Calculated properties

compound; method; remark; E_ads at the step foot (vs. free atom, negative = bound) [eV]
isolated Sn adatom at the B-type step (triangular microfacet) on Ag(111); GGA-PBEsol; "the same calculation in r2SCAN+rVV10 missed its lab check on metal adatoms; the adatom is metastable, as it's lower once it enters or rearranges the surface"; -4.078
single Co atom adsorbed at an A-type, square-microfaceted step of Pt(111); RPBE; the same calculation in r2SCAN+rVV10 missed its lab check on metal adatoms; -4.160
single Ir atom adsorbed at an A-type, square-microfaceted step of Al(111); r2SCAN+rVV10; "this method missed its lab check on metal adatoms; the adatom is metastable, as it's lower once it enters or rearranges the surface"; -8.378